DFT results

- InGaAl2Sb4 [P3m1], -2% biaxial strain in the (0001) plane: GGA-PBEsol strain normal to the (0001) plane 0.976 %
- HfSnSe₂S₂, two-dimensional (2D) nanosheet, uniaxial strain εyy = -1.6%, y in-plane and ⊥ shortest lattice vector: HSE (remark: doubtful) electron affinity 6.19 eV